Computed values

According to PBEsol, ordered Mg0.75Zn0.25Se0.75S0.25 (space group #38) has a mean Se–neighbor distance (6 nearest neighbors) of 2.708 angstrom.
At the r2SCAN level, Pb6SeS2Te3 (space group #8) shows a mean Se–neighbor distance (6 nearest neighbors) of 3.087 angstrom and a mean S–neighbor distance (6 nearest neighbors) of 3.078 angstrom.